Computed values

[HSE06+D3] YBr3 (space group C2/m): theoretical band gap = 5.12 eV
[GGA-PBEsol] InGaAl4P2As4 (space group Cm), +3% (100) biaxial strain: E_strain = 19.20 meV/atom, average in-plane stress (tensile positive) = 4.317 GPa